Simulation summary

Formula, Case, Functional, Remark, Result
c-In2O3, "titanium substituting for indium next to the indium vacancy, charge -2, on the In site with 6 O at 2.18 Å and the In site with 6 O at 2.13 to 2.23 Å, atom: Ti with 6 O at 1.82 to 2.23 Å, part of the defect", r²SCAN, -, Bader charge of Ti (ground state) 2.28 e
excess Ti atom in non-crystalline SiO2, "q = +3, average of the lowest-energy sites of the cells", r²SCAN, a learned potential made the glass, Bader charge of Ti 2.03 e; net spin moment 1 μB
hydroxylated (001) surface of anatase TiO2 with 4.7 terminal OH groups per nm², "surface Ti atom (bonded to 5 O, and to O of the adsorbate; 1.7 Å below the adsorbate-free surface's top heavy atom) beside intact adsorbed MoO2Cl2, coverage = 0.78/nm2", r2SCAN on r2SCAN+rVV10 geometries, the real surface's full reconstruction is left out, "Bader charge of Ti (ground state) 2.31 e; Bader charge of Ti (with the core hole, counting its charge) 2.10 e"